Simulation summary

triclinic C1 Hf2 Ta1 [P-1, #2]; r2SCAN; volume 17 Å³/atom
trigonal Cl24 Ni3 Ti5 [P-31m, #162]; r²SCAN+U+rVV10; volume 24 Å³/atom
orthorhombic Ni2 Si2 Y1 Zr1 [Pmn2₁, #31]; r2SCAN; formation energy per atom -0.8 eV per atom
orthorhombic Cr1 H2 Mg2 O5 [Pbcm, #57]; r²SCAN+rVV10; total magnetic moment per atom 0.0 μB/atom